According to PBEsol, Sr$_2$ZrMnO$_6$ (Fm$\bar{3}$m) (remark: not the ground state) has a magnetic moment per atom of 0.30 μB/atom.
According to rMS-RPBEl, a (010)-oriented surface of Fe$_{11}$Si (Cmmm) (17.7 Å thin film) has a magnetic moment per atom of 2.11 μB/atom.
At the r2SCAN level, Ni$_4$ZrTi$_3$ (I4/mmm) shows a magnetic moment per atom of 0.14 μB/atom.
At the LDA level, Na2MnH6 (Fm-3m) shows a magnetic moment per atom of 0.33 μB/atom.
At the HSE06+D3(BJ) level, Mo2VSnS8 (Imm2) shows a magnetic moment per atom of 0.09 μB/atom.
At the LDA level, a (0001) film of Rh2Ni3 (about 10 Å thick ({111} on the underlying cubic axes), with Co for the outermost Ni) shows a magnetic moment per atom of 1.13 μB/atom.
According to MVS, Ru$_2$RhCo$_4$ (Cm) has a magnetic moment per atom of 1.20 μB/atom.
At the PBEsol+SOC level, EuRhSi$_3$ (I4mm) shows a magnetic moment per atom of 1.32 μB/atom.
According to r2SCAN, the (100) surface of TaCo4Al3 (I4/mmm) (6.1 Å film) has a magnetic moment per atom of 0.34 μB/atom.
At the PBEsol level, α-Sr$_2$CrO$_4$ (I4/mmm) shows a magnetic moment per atom of 0.28 μB/atom.
According to HSE06, Fe$_2$Rh$_4$Pt$_3$ (C2/m) (remark: not the ground state) has a magnetic moment per atom of 1.36 μB/atom.
According to PBEsol, a (001) film of Fe5Co6Al (about 12 Å thick ({110} on the underlying cubic axes), with Ir for the outermost Co) has a magnetic moment per atom of 1.75 μB/atom.
At the PBEsol+SOC level, a (100)-oriented surface of TaCo$_4$Ga$_3$ (I4/mmm) (4.1 Å thin film) shows a magnetic moment per atom of 0.01 μB/atom.
At the PBEsol level, a (010) film of MgNi5 (about 11 Å thick, with Pt for the outermost Ni) shows a magnetic moment per atom of 0.24 μB/atom.
According to PBEsol, a (0001)-oriented surface of CmCl$_3$ (P6$_3$/m) (6.2 Å thin film) has a magnetic moment per atom of 1.75 μB/atom.
At the PBEsol level, a (111)-oriented surface of L12 USn$_3$ (7.9 Å thin film) (remark: not the ground state; doubtful) shows a magnetic moment per atom of 0.23 μB/atom.